{"compound": "acid hydrolysis of the Sc–O bond in the Sc₂O₃ cluster model Sc(OH)F(H₂O)-OSc(OH)₂(H₂O) by aqueous H₃O⁺", "system": "extra explicit H2O: 3, etchant: 1 mol/L, reaction type: hydrolysis", "method": "ωB97M-V/SMD//B3LYP-D4", "remark": "this method missed its lab check; the metal has fewer neighbors than in many solids, so may react far more easily than its film; the metal may hold too few waters; ωB97M-V's barriers on metals are below measured ones; forms with a further bridge, which can be much lower, were left out", "Gibbs energy barrier at 25 °C (largest rise from the reactants or any minimum reached first) [kJ/mol]": 60.3, "log10 of the Eyring rate per bond in s⁻¹ (25 °C, 1 mol/L of etchant)": 2.2}
{"compound": "aqueous-phase reaction of HF, aided by H₃O⁺, with the silicon nitride model compound Si(NHSiH₃)₃-NH₂ to break the Si–N bond", "system": "explicit solvation by 3 extra waters, 1 molar etchant in preassociated form, associative channel", "method": "LC-ωPBE-D3(BJ)/SMD//B3LYP-D4", "remark": "this method missed its lab check; ωB97M-V's Si-N barriers are far below those from measured etch rates", "Gibbs energy barrier at 25 °C (largest rise from the reactants or any minimum reached first) [kJ/mol]": 46.2, "log10 of the Eyring rate per bond in s⁻¹ (25 °C, 1 mol/L of preassociated etchant)": 4.7}
{"compound": "aqueous-phase Si–H scission by OH⁻ in the SiH(SiH₃)₂-H cluster model of Si", "system": "6 extra explicit H2O, [etchant] = 1 M, associative pathway", "method": "LC-ωPBE-D3(BJ)/SMD//B3LYP-D4", "remark": "this method missed its lab check", "Gibbs energy barrier at 25 °C (largest rise from the reactants or any minimum reached first) [kJ/mol]": 68.9, "log10 of the Eyring rate per bond in s⁻¹ (25 °C, 1 mol/L of etchant)": 0.7}
{"compound": "reaction GeH(GeH₃)₂-GeH₃ + HF₂⁻ (Ge-Ge cleavage, aqueous, Ge cluster model)", "system": "3 extra explicit H2O, [etchant] = 1 M, direct, adduct-free alternative to the lowest pathway found", "method": "LC-ωPBE-D3(BJ)/SMD//B3LYP-D4", "remark": "this method missed its lab check; rough, as a constrained structure stands in for a saddle; ωB97M-V's barriers for Ge and SiGe are far above those from measured etch rates", "Gibbs energy barrier at 25 °C (largest rise from the reactants or any minimum reached first) [kJ/mol]": 177.4}
{"compound": "cleavage of the Si-N bond in Si(NH₂)₂(OH)-NH₂ (a Si3N4 model cluster) by aqueous F⁻", "system": "3 extra explicit H2O, [etchant] = 1 M, associative pathway", "method": "ωB97M-V/C-PCM//B3LYP-D4", "remark": "this method missed its lab check; ωB97M-V's Si-N barriers are far below those from measured etch rates", "Gibbs energy barrier at 25 °C (largest rise from the reactants or any minimum reached first) [kJ/mol]": 64.8, "log10 of the Eyring rate per bond in s⁻¹ (25 °C, 1 mol/L of etchant)": 1.4}
{"compound": "aqueous-phase reaction of HF, aided by H₃O⁺, with the silicon nitride model compound Si(NH₂)₃-NHSi(OH)₃ to break the Si–N bond", "system": "explicit solvation by 3 extra waters, 1 molar etchant in preassociated form, associative channel", "method": "LC-ωPBE-D3(BJ)/SMD//B3LYP-D4", "remark": "this method missed its lab check; probably overstates the barrier, as another protonated group would leave first; another path, with a much lower barrier, may be taken instead; ωB97M-V's Si-N barriers are far below those from measured etch rates", "Gibbs energy barrier at 25 °C (largest rise from the reactants or any minimum reached first) [kJ/mol]": 67.1, "log10 of the Eyring rate per bond in s⁻¹ (25 °C, 1 mol/L of preassociated etchant)": 1.0}
{"compound": "hydrolytic Si–O bond scission of Si(OCH₂CH₃)₃-OCH₂CH₃ by H₃O⁺ in aqueous acid", "system": "3 extra explicit H2O, [etchant] = 1 M, associative pathway", "method": "ωB97M-V/SMD//B3LYP-D4", "remark": "this method missed its lab check; probably too high, as the hydronium must stay beside the bond", "Gibbs energy barrier at 25 °C (largest rise from the reactants or any minimum reached first) [kJ/mol]": 78.6, "log10 of the Eyring rate per bond in s⁻¹ (25 °C, 1 mol/L of etchant)": -1.0, "log10 of the second-order Eyring rate constant per bond in L mol⁻¹ s⁻¹ (25 °C, dilute limit)": -1.0}
{"compound": "Si–O cleavage reaction Si(OSiH₃)₂(CH₃)–OSiH₃ + HF + HCl in water (cluster model of low-k OSG)", "system": "explicit solvation by 3 extra waters, 1 molar etchant in preassociated form, associative channel", "method": "ωB97M-V/SMD//B3LYP-D4", "remark": "this method missed its lab check", "Gibbs energy barrier at 25 °C (largest rise from the reactants or any minimum reached first) [kJ/mol]": 75.4, "log10 of the Eyring rate per bond in s⁻¹ (25 °C, 1 mol/L of preassociated etchant)": -0.4}
{"compound": "Si–C bond scission in Si(OH)₃–CH₃ (low-k SiCOH cluster model) by HF together with H₃O⁺ in water", "system": "3 further explicit waters, etchant at 1 mol/L, its parts already together, an alternative to the lowest path found, dissociative path", "method": "ωB97M-V/SMD//B3LYP-D4", "remark": "this method missed its lab check", "Gibbs energy barrier at 25 °C (largest rise from the reactants or any minimum reached first) [kJ/mol]": 167.2}
{"compound": "hydrolysis of In(OH)₂(H₂O)–AsH₂ (a cluster mimicking InAs) at the In–As bond promoted by NH₃(aq)", "system": "3 further explicit waters, etchant at 1 mol/L, an alternative to the lowest path found, hydrolysis", "method": "r2SCAN-D4/SMD//B3LYP-D4", "remark": "this method missed its lab check; the metal has fewer neighbors than in many solids, so may react far more easily than its film; the metal may hold too few waters; ωB97M-V's barriers on metals are below measured ones", "Gibbs energy barrier at 25 °C (largest rise from the reactants or any minimum reached first) [kJ/mol]": 105.0}
{"compound": "the aqueous cleavage of the Si-Cl bond of SiH3-Cl by HF2⁻", "system": "3 further explicit waters, etchant at 1 mol/L, an alternative to the lowest path found, associative path", "method": "ωB97M-V/C-PCM//B3LYP-D4", "remark": "this method missed its lab check; rough, as a constrained structure stands in for a saddle", "Gibbs energy barrier at 25 °C (largest rise from the reactants or any minimum reached first) [kJ/mol]": 35.8}
{"compound": "the aqueous cleavage of the As-O bond of As(OH)2-OAs(OH)2 (a cluster model of the native oxide of a III-V compound of As) by HF", "system": "3 further explicit waters, etchant at 1 mol/L, a second alternative to the lowest path found, associative path", "method": "ωB97M-V/C-PCM//B3LYP-D4", "remark": "this method missed its lab check", "Gibbs energy barrier at 25 °C (largest rise from the reactants or any minimum reached first) [kJ/mol]": 80.3}
{"compound": "aqueous cleavage of the Si-O bond of SiF-O at a corner of the cage Si4O6, whose other corners bear H (a cluster model of SiO2) by acid hydrolysis with H3O⁺", "system": "3 additional explicit water molecules, 1 M etchant, associative pathway, not the lowest path found", "method": "ωB97M-V/SMD//B3LYP-D4", "remark": "this method missed its lab check; probably too high, as the hydronium must stay beside the bond", "Gibbs energy barrier at 25 °C (largest rise from the reactants or any minimum reached first) [kJ/mol]": 64.1}
{"compound": "aqueous cleavage of the Si-O bond of Si(OH)3-OSO2OH (a cluster model of SiO2 in sulfuric acid) by water (helped by H3PO4)", "system": "3 additional explicit water molecules, 1 M etchant, associative pathway, not the lowest path found", "method": "LC-ωPBE-D3(BJ)/SMD//B3LYP-D4", "remark": "this method missed its lab check", "Gibbs energy barrier at 25 °C (largest rise from the reactants or any minimum reached first) [kJ/mol]": 41.6}
{"compound": "the aqueous cleavage of the Si-N bond of Si(OSiH3)2(NH2)-NHSiH3 (a cluster model of silicon oxynitride) by water", "system": "3 further explicit waters, in pure water, an alternative to the lowest path found, associative path", "method": "LC-ωPBE-D3(BJ)/SMD//B3LYP-D4", "remark": "this method missed its lab check; ωB97M-V's Si-N barriers are far below those from measured etch rates", "Gibbs energy barrier at 25 °C (largest rise from the reactants or any minimum reached first) [kJ/mol]": 79.7}
{"compound": "aqueous-phase Ge–O bond-breaking reaction between H₃PO₄ and GeH₃-OH", "system": "3 extra explicit H2O, [etchant] = 1 M, associative pathway", "method": "r2SCAN-D4/SMD//B3LYP-D4", "remark": "this method missed its lab check", "Gibbs energy barrier at 25 °C (largest rise from the reactants or any minimum reached first) [kJ/mol]": 47.8, "log10 of the Eyring rate per bond in s⁻¹ (25 °C, 1 mol/L of etchant)": 4.4}
{"compound": "oxidation of the Ga–As bond in the GaAs cluster model Ga(OH)₂(H₂O)-AsH₂ by Br₂ in aqueous solution", "system": "3 additional explicit water molecules, 1 M etchant, stepwise oxidation", "method": "PBE0-D3(BJ)/SMD//B3LYP-D4", "remark": "this method missed its lab check; rough, as its top isn't a saddle; the metal has fewer neighbors than in many solids, so may react far more easily than its film; the metal may hold too few waters; ωB97M-V's barriers on metals are below measured ones", "Gibbs energy barrier at 25 °C (largest rise from the reactants or any minimum reached first) [kJ/mol]": 14.4, "log10 of the Eyring rate per bond in s⁻¹ (25 °C, 1 mol/L of etchant)": 10.3}
{"compound": "the aqueous cleavage of the Ge-H bond of Ge(GeH3)2F-H (a cluster model of germanium) by HF", "system": "3 further explicit waters, etchant at 1 mol/L, associative path", "method": "ωB97M-V/SMD//B3LYP-D4", "remark": "this method missed its lab check; ωB97M-V's barriers for Ge and SiGe are far above those from measured etch rates", "Gibbs energy barrier at 25 °C (largest rise from the reactants or any minimum reached first) [kJ/mol]": 122.3, "log10 of the Eyring rate per bond in s⁻¹ (25 °C, 1 mol/L of etchant)": -8.6, "log10 of the second-order Eyring rate constant per bond in L mol⁻¹ s⁻¹ (25 °C, dilute limit)": -8.6}
{"compound": "reaction of Si(OSiH₃)(OH)₂–OSiH₃ (model compound for SiO₂) with HF and the H₃O⁺ ion that cleaves the Si–O linkage in water", "system": "with 3 extra waters treated explicitly, 1 mol L⁻¹ preassembled etchant, via an associative path other than the lowest path identified", "method": "LC-ωPBE-D3(BJ)/SMD//B3LYP-D4", "remark": "this method missed its lab check", "Gibbs energy barrier at 25 °C (largest rise from the reactants or any minimum reached first) [kJ/mol]": 72.6}
{"compound": "aqueous cleavage of the Si-N bond of SiH3-NHSiH3 (a cluster model of hydrogen-rich nitride or polysilazane) by F⁻", "system": "3 extra explicit H2O, [etchant] = 1 M, associative pathway", "method": "r2SCAN-D4/SMD//B3LYP-D4", "remark": "this method missed its lab check; rough, as its top isn't a saddle; ωB97M-V's Si-N barriers are far below those from measured etch rates", "Gibbs energy barrier at 25 °C (largest rise from the reactants or any minimum reached first) [kJ/mol]": 69.9, "log10 of the Eyring rate per bond in s⁻¹ (25 °C, 1 mol/L of etchant)": 0.5}
{"compound": "aqueous etch step in which water, assisted by NH₃, cleaves the Si-Si bond of the Si cluster model Si(SiH₃)F₂-SiH₃", "system": "3 additional explicit water molecules, 1 M etchant, associative pathway, not the lowest path found", "method": "r2SCAN-D4/SMD//B3LYP-D4", "remark": "this method missed its lab check", "Gibbs energy barrier at 25 °C (largest rise from the reactants or any minimum reached first) [kJ/mol]": 50.1}
{"compound": "silicon wet-etch step in which aqueous HF breaks the Si-O bond of the model cluster SiH(SiH₃)₂-OH", "system": "3 extra explicit H2O, [etchant] = 1 M, associative pathway", "method": "LC-ωPBE-D3(BJ)/SMD//B3LYP-D4", "remark": "this method missed its lab check", "Gibbs energy barrier at 25 °C (largest rise from the reactants or any minimum reached first) [kJ/mol]": 60.2, "log10 of the Eyring rate per bond in s⁻¹ (25 °C, 1 mol/L of etchant)": 2.2}
{"compound": "aqueous Sn–N bond cleavage by H₂O₂ (O–O bond intact) in the Sn(OH)₃-NHSn(OH)₃ cluster model of an oxidized tin nitride surface", "system": "3 additional explicit waters, etchant concentration 1 mol L⁻¹, via initial coordination of the entering ligand to the metal, not the lowest route located", "method": "LC-ωPBE-D3(BJ)/SMD//B3LYP-D4", "remark": "this method missed its lab check; the metal has fewer neighbors than in many solids, so may react far more easily than its film; the metal may hold too few waters; ωB97M-V's barriers on metals are below measured ones; forms with a further bridge, which can be much lower, were left out", "Gibbs energy barrier at 25 °C (largest rise from the reactants or any minimum reached first) [kJ/mol]": 116.7}
{"compound": "cleavage of the Si-N bond in Si(OH)F₂-NHSiH₃ (a Si3N4 model cluster) by aqueous F⁻", "system": "3 additional explicit water molecules, 1 M etchant, associative pathway, not the lowest path found", "method": "PBE0-D3(BJ)/SMD//B3LYP-D4", "remark": "this method missed its lab check; ωB97M-V's Si-N barriers are far below those from measured etch rates", "Gibbs energy barrier at 25 °C (largest rise from the reactants or any minimum reached first) [kJ/mol]": 56.0}
{"compound": "Ge–H cleavage of GeH(GeH₃)F-H by HF₂⁻ (germanium cluster model, aqueous)", "system": "3 additional explicit water molecules, 1 M etchant, associative pathway, not the lowest path found", "method": "r2SCAN-D4/SMD//B3LYP-D4", "remark": "this method missed its lab check; rough, as a constrained structure stands in for a saddle; ωB97M-V's barriers for Ge and SiGe are far above those from measured etch rates", "Gibbs energy barrier at 25 °C (largest rise from the reactants or any minimum reached first) [kJ/mol]": 105.6}
{"compound": "Ga-N bond-breaking step in wet etching of GaN (modeled by the GaCl₂(H₂O)-NH₂ cluster) by liquid water", "system": "hydrolysis pathway, in pure water, 3 extra water molecules treated explicitly", "method": "LC-ωPBE-D3(BJ)/SMD//B3LYP-D4", "remark": "this method missed its lab check; the metal has fewer neighbors than in many solids, so may react far more easily than its film; the metal may hold too few waters; ωB97M-V's barriers on metals are below measured ones", "Gibbs energy barrier at 25 °C (largest rise from the reactants or any minimum reached first) [kJ/mol]": 54.3, "log10 of the Eyring rate per bond in s⁻¹ (25 °C, in pure water)": 3.3}
{"compound": "the aqueous cleavage of the Si-N bond of Si(OSiH3)(NH2)2-NHSiH3 (a cluster model of silicon oxynitride) by HF", "system": "3 further explicit waters, etchant at 1 mol/L, an alternative to the lowest path found, associative path", "method": "PBE0-D3(BJ)/SMD//B3LYP-D4", "remark": "this method missed its lab check; ωB97M-V's Si-N barriers are far below those from measured etch rates", "Gibbs energy barrier at 25 °C (largest rise from the reactants or any minimum reached first) [kJ/mol]": 71.3}
{"compound": "aqueous Ta-O scission with HCl as the etching species (TaO(OH)₂-OTaO(OH)₂ cluster for Ta₂O₅)", "system": "3 additional explicit water molecules, 1 M preassociated etchant, incoming ligand binds to the metal first", "method": "LC-ωPBE-D3(BJ)/SMD//B3LYP-D4", "remark": "this method missed its lab check; rough, as its top isn't a saddle; the metal has fewer neighbors than in many solids, so may react far more easily than its film; the metal may hold too few waters; ωB97M-V's barriers on metals are below measured ones; forms with a further bridge, which can be much lower, were left out", "Gibbs energy barrier at 25 °C (largest rise from the reactants or any minimum reached first) [kJ/mol]": 35.7, "log10 of the Eyring rate per bond in s⁻¹ (25 °C, 1 mol/L of preassociated etchant)": 6.5}
{"compound": "H₃O⁺-mediated Si–N hydrolysis in the SiN_x cluster model Si(NH₂)₂F-NHSiH₃ in aqueous acid", "system": "2 extra explicit H2O, [etchant] = 1 M, associative pathway", "method": "DLPNO-CCSD(T)/CBS//B3LYP-D4 plus ωB97M-V/SMD solvation", "remark": "this method missed its lab check; probably overstates the barrier, as another protonated group would leave first; another path, with a much lower barrier, may be taken instead; ωB97M-V's Si-N barriers are far below those from measured etch rates", "Gibbs energy barrier at 25 °C (largest rise from the reactants or any minimum reached first) [kJ/mol]": 54.6, "log10 of the Eyring rate per bond in s⁻¹ (25 °C, 1 mol/L of etchant)": 3.2}
{"compound": "aqueous Si(OH)₂F-F + H2O reaction (Si–F cleavage assisted by HF)", "system": "3 additional explicit water molecules, 1 M etchant, associative pathway, not the lowest path found", "method": "DLPNO-CCSD(T)/CBS//B3LYP-D4 plus ωB97M-V/SMD solvation", "remark": "this method missed its lab check", "Gibbs energy barrier at 25 °C (largest rise from the reactants or any minimum reached first) [kJ/mol]": 72.1}
{"compound": "cleavage of the Si–C bond in Si(OH)₃-CH₃, a molecular model of low-k organosilicate glass, by aqueous H₃PO₄", "system": "3 extra explicit H2O, [etchant] = 1 M, direct, adduct-free alternative to the lowest pathway found", "method": "PBE0-D3(BJ)/SMD//B3LYP-D4", "remark": "this method missed its lab check", "Gibbs energy barrier at 25 °C (largest rise from the reactants or any minimum reached first) [kJ/mol]": 176.8}
{"compound": "aqueous cleavage of the Si-O bond of Si(OH)-O at a corner of the cage Si4O6, whose other corners bear H (a cluster model of SiO2) by HF2⁻", "system": "3 extra explicit H2O, [etchant] = 1 M, associative pathway", "method": "PBE0-D3(BJ)/SMD//B3LYP-D4", "remark": "this method missed its lab check", "Gibbs energy barrier at 25 °C (largest rise from the reactants or any minimum reached first) [kJ/mol]": 38.1, "log10 of the Eyring rate per bond in s⁻¹ (25 °C, 1 mol/L of etchant)": 6.1}